Computed values

S1 Se2 Sr3 (space group P3̄m1, #164); r2SCAN+rVV10; u_rms of Sr along c at 298 K: 0.095 Å; u_rms of Sr perpendicular to c at 298 K: 0.095 Å; u_rms of Se along c at 298 K: 0.094 Å; u_rms of Se perpendicular to c at 298 K: 0.095 Å; u_rms of S along c at 298 K: 0.096 Å; u_rms of S perpendicular to c at 298 K: 0.096 Å
Ba2 O6 W1 Y1 (space group P4₂/m, #84); r2SCAN+U; u_rms of Ba along c at 298 K: 0.088 Å; u_rms of Ba perpendicular to c at 298 K: 0.089 Å; u_rms of Y along c at 298 K: 0.060 Å; u_rms of Y perpendicular to c at 298 K: 0.060 Å; u_rms of W along c at 298 K: 0.053 Å; u_rms of W perpendicular to c at 298 K: 0.053 Å
Ba1 Ca1 O6 Ti2 (space group Amm2, #38); r²SCAN; RMS atomic displacement (Ba, a axis, 298 K): 0.068 Å; rms displacement u_rms of Ba along [010] at T = 298 K: 0.076 Å; u_rms of Ba along c at 298 K: 0.074 Å; RMS atomic displacement (Ca, a axis, 298 K): 0.100 Å; rms displacement u_rms of Ca along [010] at T = 298 K: 0.081 Å; u_rms of Ca along c at 298 K: 0.094 Å
Al1 B2 Li3 O6 (space group P1̄, #2); r²SCAN; RMS atomic displacement (Li, a axis, 298 K): 0.103 Å; rms displacement u_rms of Li along [010] at T = 298 K: 0.127 Å; u_rms of Li along c at 298 K: 0.117 Å; RMS atomic displacement (Al, a axis, 298 K): 0.067 Å; rms displacement u_rms of Al along [010] at T = 298 K: 0.085 Å; u_rms of Al along c at 298 K: 0.084 Å
Ca1 O5 Te2 (space group Pbcn, #60); r²SCAN; RMS atomic displacement (Ca, a axis, 298 K): 0.110 Å; rms displacement u_rms of Ca along [010] at T = 298 K: 0.097 Å; u_rms of Ca along c at 298 K: 0.097 Å; RMS atomic displacement (Te, a axis, 298 K): 0.096 Å; rms displacement u_rms of Te along [010] at T = 298 K: 0.102 Å; u_rms of Te along c at 298 K: 0.125 Å
Ag2 Cd1 S2 Se2 Si1 (space group Fmm2, #42); r²SCAN; RMS atomic displacement (S, a axis, 298 K): 0.116 Å; rms displacement u_rms of S along [010] at T = 298 K: 0.145 Å; u_rms of S along c at 298 K: 0.130 Å
stannite Cu₂CdSiTe₄ (space group I4̄2m, #121); r2SCAN+rVV10; u_rms of Te along c at 298 K: 0.107 Å; u_rms of Te perpendicular to c at 298 K: 0.107 Å
Ca2 N3 P1 (space group Cmce, #64); r²SCAN; RMS atomic displacement (Ca, a axis, 298 K): 0.082 Å; rms displacement u_rms of Ca along [010] at T = 298 K: 0.076 Å; u_rms of Ca along c at 298 K: 0.069 Å; RMS atomic displacement (P, a axis, 298 K): 0.054 Å; rms displacement u_rms of P along [010] at T = 298 K: 0.058 Å; u_rms of P along c at 298 K: 0.054 Å